Simulation summary

We ran transition-state theory on optB88-vdW//r2SCAN+rVV10 on HfI4 adsorbed on a full inhibitor layer of acetic acid (bound by AcOH → C2H3O2* + ½ H2; 6.7 per nm²) on bare Cu(111) (1.48 nm² cell) (remark: not checked against measurements; with estimated vibrations) and found that its base-10 logarithm of the rate constant for desorption of the intact molecule in s⁻¹ at 150 °C is 12.2.

When HfCl4 adsorbed on a full inhibitor layer of benzenethiol (bound by PhSH + NH2* → C6H5S* + NH3; 3.4 per nm²) on amorphous Si3N4 surface with 4.3 NH2 nm⁻² and 4.3 NH nm⁻² (slab cell with a surface area of 1.16 nm²) is calculated with transition-state theory on r2SCAN+rVV10 (remark: not checked against measurements; one patch of a glass that a learned potential made; the slab has a lower form; with estimated vibrations), the base-10 logarithm of the rate constant for desorption of the intact molecule in s⁻¹ at 150 °C is 12.3.

We ran transition-state theory on HSE06-D3(BJ)//r2SCAN+rVV10 on WF6 adsorbed on a full inhibitor layer of bis(dimethylamino)dimethylsilane (bound by SiMe2(NMe2)2 + H* → SiC4H12N* + C2H7N; 1.8 per nm²) on amorphous Al2O3 with 7.2 OH per nm² (1.11 nm² cell) (remark: not checked against measurements; one patch of a glass that a learned potential made; the slab has a lower form; with estimated vibrations) and found that its base-10 logarithm of the rate constant for desorption of the intact molecule in s⁻¹ at 250 °C is 13.0.

When tetrakis(dimethylamido)hafnium adsorbed on a full inhibitor layer of ethanol (bound by EtOH → C2H5O* + ½ H2; 5.7 per nm²), less one molecule per cell, on Ru(0001) (clean surface) (slab cell with a surface area of 1.57 nm²) is calculated with transition-state theory on optB88-vdW//r2SCAN+rVV10 (remark: not checked against measurements; the inhibitors move aside, over an unknown barrier; with estimated vibrations), the base-10 logarithm of the rate constant for desorption of the intact molecule in s⁻¹ at 150 °C is 12.6.

When H2 adsorbed on methylated amorphous SiO2 (a model of SiOCH), with 2.8 Si-CH3 and 1.4 OH per nm², carrying the product of O-H* + Mo(NtBu)2(NMe2)2 → O-Mo(NtBu)2(NMe2)* + HNMe2 (slab cell with a surface area of 1.45 nm²) is calculated with transition-state theory on ωB97M-V//r2SCAN+rVV10 (remark: not checked against measurements; one patch of a glass that a learned potential made; the reference surface relaxed to a lower form; the slab may have a lower form), the base-10 logarithm of the rate constant for desorption of the intact molecule in s⁻¹ at 350 °C is 13.0 and the base-10 logarithm of the rate constant for desorption of the intact molecule in s⁻¹ at 450 °C is 13.0.

We ran transition-state theory on optB88-vdW//r2SCAN+rVV10 on PCl3 adsorbed on H-terminated Si(110) (one H per top-layer Si atom) (slab cell with a surface area of 1.25 nm²) (remark: not checked against measurements) and found that its base-10 logarithm of the rate constant for desorption of the intact molecule in s⁻¹ at 150 °C is 12.3 and its base-10 logarithm of the rate constant for desorption of the intact molecule in s⁻¹ at 250 °C is 13.0.

When Mo(CO)6 adsorbed on a full inhibitor layer of isopropanol (bound by iPrOH → C3H7O* + ½ H2; 4.0 per nm²) on bare W(110) (1.48 nm² cell) is calculated with transition-state theory on r2SCAN+rVV10 (remark: not checked against measurements; it binds more strongly between the inhibitors; with estimated vibrations), the base-10 logarithm of the rate constant for desorption of the intact molecule in s⁻¹ at 150 °C is 12.3.

We ran transition-state theory on optB88-vdW//r2SCAN+rVV10 on bis(ethylcyclopentadienyl)ruthenium adsorbed on a full inhibitor layer of butanethiol (bound by BuSH → C4H9S* + ½ H2; 5.9 per nm²) on Mo(110) (clean surface) (slab cell with a surface area of 1.54 nm²) (remark: not checked against measurements; with estimated vibrations) and found that its base-10 logarithm of the rate constant for desorption of the intact molecule in s⁻¹ at 150 °C is 11.8 and its base-10 logarithm of the rate constant for desorption of the intact molecule in s⁻¹ at 250 °C is 13.0.

When H2 adsorbed on a full inhibitor layer of hexamethyldisilazane (bound by SiMe3(NHSiMe3) → Si2C6H18N* + ½ H2; 1.7 per nm²) on clean TiN(100) (slab cell with a surface area of 1.78 nm²) is calculated with transition-state theory on rev-vdW-DF2//r2SCAN+rVV10 (remark: r2SCAN+rVV10 missed its lab check on layers' densities and losses), the base-10 logarithm of the rate constant for desorption of the intact molecule in s⁻¹ at 150 °C is 11.6, the base-10 logarithm of the rate constant for desorption of the intact molecule in s⁻¹ at 250 °C is 11.5, the base-10 logarithm of the rate constant for desorption of the intact molecule in s⁻¹ at 350 °C is 11.5 and the base-10 logarithm of the rate constant for desorption of the intact molecule in s⁻¹ at 450 °C is 11.4.

When H2 adsorbed on a full inhibitor layer of acetylacetone (enol) (bound by Hacac + OH* → C5H7O2* + H2O; 3.3 per nm²) on amorphous HfO2 with 6.7 OH per 100 Å² of surface (slab cell with a surface area of 1.19 nm²) is calculated with transition-state theory on optB88-vdW//r2SCAN+rVV10 (remark: r2SCAN+rVV10 missed its lab check on layers' densities and losses; one patch of a glass that a learned potential made), the base-10 logarithm of the rate constant for desorption of the intact molecule in s⁻¹ at 150 °C is 12.9.